Formula, Space group, Theory, Volume [Å³ per atom]
HgAg2GeSe4, "I-4, #82", r²SCAN+rVV10, 26.2
Ti4Cd2N3, "R-3m, #166", r2SCAN, 12.7